Simulation summary

formula, space group, method, remark, magnetization M [μB per atom]
Li3NiCoMnO6, C2, RPBE, in its own antiferromagnetic order, 0.00
A15 trichromium silicide, -, PBEsol, -, 0.00
CoB, Pnma, optB88-vdW, -, 0.00
L12 Pt₃Tm, -, BLYP, 4f moments left out, 0.00